DFT results

- AgCr$_{4}$MnSe$_{8}$ [F$\bar{4}$3m]: HSE06 average DOS within approximately ±0.4 eV of the Fermi level 0.190 states/eV per atom, spin polarisation in the vicinity of the Fermi level 63.46 %, largest local magnetic moment (spin contribution) 4.405 μB
- GaBN$_{2}$ [P$\bar{6}$m2]: rev-vdW-DF2 average DOS within approximately ±0.4 eV of the Fermi level 0.071 states/eV per atom
- AuSnCo$_{6}$In$_{4}$ [P3m1]: PBEsol average DOS within approximately ±0.4 eV of the Fermi level 1.077 states/eV per atom, spin polarisation in the vicinity of the Fermi level -55.16 %, largest local magnetic moment (spin contribution) 1.752 μB
- TiNb$_{3}$Co$_{8}$Al$_{4}$ [Pm$\bar{3}$m]: r2SCAN average DOS within approximately ±0.4 eV of the Fermi level 0.318 states/eV per atom, spin polarisation in the vicinity of the Fermi level 91.67 %, largest local magnetic moment (spin contribution) 1.075 μB
- Au$_{2}$InPd$_{7}$Sn$_{2}$ [Cm], on the lattice of Au2AgPd7Sn2: HSE03+SOC average DOS within approximately ±0.4 eV of the Fermi level 0.341 states/eV per atom
- VMo$_{2}$Si$_{3}$C$_{6}$ [P3m1], +3% uniaxial strain along [1-100]: mBEEF average DOS within approximately ±0.4 eV of the Fermi level 0.285 states/eV per atom, energy relative to the unstrained structure 9.006 meV per atom, uniaxial normal stress (compression negative) 8.661 GPa
- CoCu$_{4}$In$_{7}$ [Cmm2]: r2SCAN average DOS within approximately ±0.4 eV of the Fermi level 0.441 states/eV per atom, spin polarisation in the vicinity of the Fermi level -14.48 %, largest local magnetic moment (spin contribution) 1.557 μB
- AgIn$_{5}$ [I4/mcm]: HSE12 (remark: doubtful) average DOS within approximately ±0.4 eV of the Fermi level 0.309 states/eV per atom
- ZrTiN$_{2}$ [C2/m]: BLYP average DOS within approximately ±0.4 eV of the Fermi level 0.412 states/eV per atom
- CoAg$_{6}$Al [P4/mmm], +2.25% biaxial strain in the (001) plane: PBEsol average DOS within approximately ±0.4 eV of the Fermi level 0.614 states/eV per atom, largest local magnetic moment (spin contribution) 1.669 μB, energy relative to the unstrained structure 4.928 meV per atom, mean in-plane stress (negative in compression) 2.004 GPa
- NaV$_{2}$S$_{2}$O [P4/mmm]: r2SCAN average DOS within approximately ±0.4 eV of the Fermi level 0.280 states/eV per atom, largest local magnetic moment (spin contribution) 1.681 μB
- LaFeSnN [P4/nmm], no spin: r2SCAN average DOS within approximately ±0.4 eV of the Fermi level 0.995 states/eV per atom, ΔE relative to the FM-initialized calculation 1048 meV per Fe atom
- PbSi5CGe5 [P3m1]: HSE06 average DOS within approximately ±0.4 eV of the Fermi level 0.108 states/eV per atom
- HfMo$_{3}$S$_{6}$Te$_{2}$ [P3m1]: LAK average DOS within approximately ±0.4 eV of the Fermi level 0.178 states/eV per atom
- NbV$_{7}$B$_{8}$ [C2], +3% biaxial strain in the (001) plane: LAK average DOS within approximately ±0.4 eV of the Fermi level 0.362 states/eV per atom
- Ti$_{6}$MnCo [Fmmm]: r2SCAN average DOS within approximately ±0.4 eV of the Fermi level 1.155 states/eV per atom
- SrLaVO$_{4}$ [Fmm2]: PBEsol (remark: doubtful: it relaxed to a cell whose proportions differ from the given one's by over 8%) average DOS within approximately ±0.4 eV of the Fermi level 0.329 states/eV per atom, spin polarisation in the vicinity of the Fermi level 58.72 %, largest local magnetic moment (spin contribution) 1.304 μB, E − E(Cmmm) -4.79 meV per atom
- YHfZr6Cu4 [I4mm]: LDA average DOS within approximately ±0.4 eV of the Fermi level 0.716 states/eV per atom
- TaNbFe$_{4}$Pt$_{2}$ [P4/mmm], no spin: PBEsol average DOS within approximately ±0.4 eV of the Fermi level 1.218 states/eV per atom, ΔE relative to the FM-initialized calculation 47.40 meV per Fe atom
- Ti$_{3}$Co$_{13}$ [P$\bar{6}$m2], at 16 GPa: PBEsol average DOS within approximately ±0.4 eV of the Fermi level 1.200 states/eV per atom, spin polarisation in the vicinity of the Fermi level -21.45 %, largest local magnetic moment (spin contribution) 1.344 μB
- PbSi$_{7}$C$_{3}$Ge$_{5}$ [R3m]: PBEsol average DOS within approximately ±0.4 eV of the Fermi level 0.141 states/eV per atom
- Fe$_{5}$Ge$_{2}$ [Ibam], +2% biaxial strain in the (001) plane: PBEsol average DOS within approximately ±0.4 eV of the Fermi level 0.871 states/eV per atom, spin polarisation in the vicinity of the Fermi level -24.08 %, largest local magnetic moment (spin contribution) 2.362 μB, energy relative to the unstrained structure 6.007 meV per atom, mean in-plane stress (negative in compression) 3.937 GPa
- Mn$_{5}$Co$_{6}$Al [Cmmm]: r2SCAN average DOS within approximately ±0.4 eV of the Fermi level 0.658 states/eV per atom, spin polarisation in the vicinity of the Fermi level 64.10 %, largest local magnetic moment (spin contribution) 2.998 μB
- Ba$_{2}$CuNi$_{3}$P$_{8}$ [P$\bar{4}$m2], -1.2% uniaxial strain along [110]: AM05 average DOS within approximately ±0.4 eV of the Fermi level 0.320 states/eV per atom